clean GaAs(110) surface, reaction Sb(CH3)3(g) → Sb(CH3)2* + CH3* (dissociative adsorption; Sb(CH3)2 goes to the As atom and CH3 to the Ga atom) at two top atoms that face each other across a trough (bare Ga and bare As), 1.35 nm² supercell
functional: r²SCAN+rVV10
d(Sb–As) at the TS (bond formed): 3.13 Å
d(C–Ga) at the TS (bond formed): 2.12 Å
transition-state interatomic distance of the Sb–C bond broken in the reaction: 2.70 Å
lower bound on the imaginary mode frequency at the first-order saddle point: 107 cm^-1